DFT results

Cu-Mo-Ru compound Cu2MoRu (space group P4/mmm, No. 123) by DFT-PBEsol → bulk resistivity at room temperature 16.0 micro-ohm cm
bcc Na by DFT-PBEsol → bulk resistivity at room temperature 3.6 micro-ohm cm [lab value: resistivity 4.69 μΩ cm (bcc, 293 K)]